First-principles data

bismuth scandate (space group P2_1/c) | DFT (r2SCAN) | rms displacement at 298 K (O, a) 0.100 Å | rms displacement at 298 K (O, b) 0.087 Å | rms displacement at 298 K (O, c) 0.096 Å
Rb3Sc3ThTe8 (space group R-3m) | r²SCAN+rVV10 | rms displacement at 298 K (Te, c) 0.115 Å | rms displacement at 298 K (Te, perpendicular to c) 0.108 Å